We ran r2SCAN on ILaN2Pu in P21/m and found that its average net Bader charge per La atom is 1.87 e, its average net Bader charge per Pu atom is 1.97 e, its average net Bader charge per N atom is -1.55 e and its average net Bader charge per I atom is -0.75 e.

We ran r²SCAN+rVV10 on Mg3SnBr8 in R-3m and found that its calculated lowest direct bandgap is 3.41 eV and its calculated band gap with SOC is 2.98 eV.